Within rev-vdW-DF2, Sc(Me-amd) adsorbed on Al/Sc-terminated Al3Sc(111) (Me-amd: N,N'-dimethylacetamidinate) (remark: this method missed its lab check) is found to have an E_f (vs. Sc(s), CH4(g), NH3(g), H2(g)) of 2.16 eV.